hydrogen-terminated Si(001)-2×1 surface with an in-plane strain of +1.5%, neutral Sn atom on Si's site, slab area 2.44 nm² per cell by r2SCAN+rVV10 => mean length of the Sn atom's bonds to the host (in the top atomic layer) 2.60 Å, mean length of the Sn atom's bonds to the host (in the second atomic layer) 2.58 Å, mean length of the Sn atom's bonds to the host (in the third atomic layer (between the dimer rows)) 2.58 Å, mean length of the Sn atom's bonds to the host (in the third atomic layer (under a dimer row)) 2.55 Å, mean length of the Sn atom's bonds to the host (in the fourth atomic layer (between the dimer rows)) 2.57 Å, mean length of the Sn atom's bonds to the host (in the fourth atomic layer (under a dimer row)) 2.52 Å
N-adatom 2×2 surface of GaN(0001), covered with H, neutral Sn atom on Ga's site, periodic surface cell, 1.05 nm² by r2SCAN+rVV10 (remark: the polar slab has an unscreened field) => mean length of the Sn atom's bonds to the host (in the top atomic layer (a covered site)) 2.03 Å, mean length of the Sn atom's bonds to the host (in the top atomic layer (a site that bears an adatom)) 2.20 Å, mean length of the Sn atom's bonds to the host (in the fifth atomic layer) 2.05 Å